Computed values

* CuPd (110) in contact with silicon carbide (10−10) (4H structure): r²SCAN+rVV10 (remark: this method failed its lab check) work of separation 3.17 J/m², adhesion work (no more than twice the surface energy of the metal) 3.17 J/m², Young contact angle θ_Y 51 deg
* bismuth selenide (0001) (R-3m)/Cu2CdSiTe4 (110) (I-42m): r²SCAN+rVV10 work of separation 0.27 J/m², d_min (film–substrate) 2.39 Å, interfacial dipole -0.21 eV
* In(101) on Mo2C(110) (ζ-Fe2N structure): r²SCAN+rVV10 work of separation 2.73 J/m², adhesion work (no more than twice the surface energy of the metal) 1.03 J/m², Young contact angle θ_Y 0 deg, metal–substrate distance 1.78 Å
* lead fluoride (110) (Fm-3m)/lead selenide (110) (Fm-3m): r²SCAN+rVV10 work of separation 0.60 J/m², d_min (film–substrate) 2.63 Å, interfacial dipole -0.51 eV
* InGaO3 (10-12) (P6_3/mmc)/rubidium bromide (100) (Fm-3m): r²SCAN+rVV10 work of separation 0.39 J/m², d_min (film–substrate) 2.72 Å, interfacial dipole 0.98 eV
* niobium monoboride (010) (Cmcm)/RuGa2 (111) (Fddd): r²SCAN+rVV10 (remark: this method failed a lab check: work of separation) work of separation 3.83 J/m²
* Fm-3m SrS(100) on R-3m Ba3As2O8(0001): r²SCAN+rVV10 work of separation 0.39 J/m², d_min (film–substrate) 2.75 Å, interfacial dipole 1.40 eV
* silver subfluoride (10-10) (P-3m1)/barium titanate (11-20) (R3m): r²SCAN+rVV10 (remark: this method failed a lab check: work of separation) work of separation 1.57 J/m²
* Fm-3m CaF2(111) on P63/mmc WS2(0001): r²SCAN+rVV10 work of separation 0.25 J/m², d_min (film–substrate) 2.98 Å, interfacial dipole 0.13 eV
* potassium (110) in contact with YLF (101) (scheelite type): r²SCAN+rVV10 (remark: this method failed a lab check: a work of adhesion's change between two substrates) work of separation 0.33 J/m², adhesion work (no more than twice the surface energy of the metal) 0.26 J/m², Young contact angle θ_Y 0 deg
* TiIr3 (100) (Pm-3m)/molybdenum trioxide (100) (Pnma): r²SCAN+rVV10 (remark: this method failed a lab check: work of separation) work of separation 2.21 J/m²
* molybdenum disulfide (0001) (R3m)/zinc oxide (0001)A (P6_3mc): r²SCAN+rVV10 work of separation 0.61 J/m², d_min (film–substrate) 2.60 Å, interfacial dipole -0.20 eV
* copper germanium sulfide (010) (Cc)/silver(III) oxide (010) (Fdd2): r²SCAN+rVV10 work of separation 2.82 J/m², d_min (film–substrate) 1.52 Å, interfacial dipole -0.95 eV
* bismuth vanadate (010) (Pbcn)/BaMg2Sb2 (0001) (P-3m1): r²SCAN+rVV10 work of separation 0.77 J/m², d_min (film–substrate) 2.00 Å, interfacial dipole 0.90 eV
* nickel germanide (101) (Pnma)/diiridium phosphide (111) (Fm-3m): r²SCAN+rVV10 work of separation 3.14 J/m², d_min (film–substrate) 2.46 Å, ΔΦ (film relative to the substrate) -0.09 eV
* barium (110) in contact with PdCoO2 (01−12) (delafossite type): r²SCAN+rVV10 (remark: this method failed its lab check) work of separation 2.25 J/m², adhesion work (no more than twice the surface energy of the metal) 0.80 J/m², Young contact angle θ_Y 0 deg
* palladium (111) in contact with Zr-terminated calcium zirconate (010) (orthorhombic perovskite type): r²SCAN+rVV10 (remark: this method failed a lab check: a work of adhesion's change between two substrates) work of separation 1.56 J/m², adhesion work (no more than twice the surface energy of the metal) 1.56 J/m², Young contact angle θ_Y 100 deg
* MgAg (110) (Pm-3m)/zinc selenide (110) (F-43m): r²SCAN+rVV10 (remark: this method failed a lab check: work of separation) work of separation 0.89 J/m²
* Hf5Si3 (0001) (P6_3/mcm)/zirconium pentatelluride (010) (Cmcm): r²SCAN+rVV10 work of separation 2.07 J/m², d_min (film–substrate) 2.79 Å, ΔΦ (film relative to the substrate) -1.33 eV
* indium (001) (I4/mmm)/calcium orthogermanate (100) (Pnma): r²SCAN+rVV10 (remark: this method failed a lab check: work of separation) work of separation 0.68 J/m²
* strontium telluride (100) (Fm-3m)/lutetium orthovanadate (110) (I4_1/amd): r²SCAN+rVV10 work of separation 0.46 J/m², d_min (film–substrate) 2.53 Å, interfacial dipole -0.32 eV
* silver copper sulfide (010) (Cmcm)/silver indium sulfide (110) (I-42d): r²SCAN+rVV10 work of separation 0.65 J/m², d_min (film–substrate) 2.25 Å, interfacial dipole 0.27 eV
* Sr3SiO (100) (Pnma)/cadmium sulfide (110) (F-43m): r²SCAN+rVV10 work of separation 1.48 J/m², d_min (film–substrate) 2.49 Å, interfacial dipole -2.81 eV
* aluminum (111) in contact with diplatinum silicide (100) (ThH2 type): r²SCAN+rVV10 (remark: this method failed its lab check) work of separation 2.93 J/m², adhesion work (no more than twice the surface energy of the metal) 2.06 J/m², Young contact angle θ_Y 0 deg